Simulation summary

| Compound | Case | Functional | Carbon-13 contact hyperfine coupling [MHz] | ¹³C anisotropic hyperfine parameter b (A∥ = a + 2b) [MHz] | Site spin magnetisation (Voronoi-cell integration) [electrons] |
|---|---|---|---|---|---|
| 4H-silicon carbide | (P(Si)–v(Si)) defect complex, 4H polytype, charge -1, spin 1, on the hexagonal site of Si and the quasi-cubic site of Si, about Cs symmetry, nucleus: C with 4 Si at 1.88 to 1.91 Å, 2.95 Å from the atom with the most spin, mean of 2 alike | PBEsol on HSE06 geometries | 5.73 | 2.92 | 0.051 |